With r²SCAN, we obtain for Sr2AmVO6 [Fm-3m, #225] a color coordinate L* of 35, an a* (CIELAB colour) of 2, a colour coordinate b* of -17 and a colour coordinate C* (CIELAB) of 17.

With r²SCAN, we obtain for Ru5PtGa6 [Immm] an absorption cross section per unit volume of a small sphere in water from 400 to 700 nm of 15 μm²/μm³ and an absorption cross section per unit volume of a small sphere in water from 700 to 1350 nm of 11 μm²/μm³.

With r²SCAN+rVV10, we obtain for Ba7Br2Cl12 [P-6, #174] a theoretical E_g^dir of 5.15 eV.

With r²SCAN, we obtain for LaCoC [P21/c, #14] an elastic tensor component C44 of 69.7 GPa, an elastic tensor component C55 of 67.4 GPa, an elastic tensor component C66 of 27.5 GPa, an elastic tensor component C15 of -26.8 GPa, an elastic tensor component C25 of -7.1 GPa and an elastic tensor component C35 of -55.6 GPa.

Calculations on NaOsF8 [P4/nmm, #129] with r²SCAN yield a theoretical E_g^dir of 1.38 eV and a theoretical band-gap energy (incl. SOC) of 1.30 eV.

With r²SCAN, we obtain for Ho4IrIn [F-43m, #216] a partial DOS of Ho 5d states at E_F per eV and Ho atom of 0.64, a partial DOS of Ir 5d states at E_F per eV and Ir atom of 0.18, a partial DOS of In 5s states at E_F per eV and In atom of 0.008 and a partial DOS of In 5p states at E_F per eV and In atom of 0.31.

With r²SCAN+U, we obtain for KFe(SO4)2 [C2/m] an elastic tensor component C46 of 0.4 GPa.

With r²SCAN+rVV10, we obtain for (H3O)PF6 [P-1, #2] a nearest-neighbour bond length d(H–O) of 0.99 Å, a nearest-neighbour bond length d(P–F) of 1.59 Å and a nearest-neighbour bond length d(H–F) of 1.63 Å.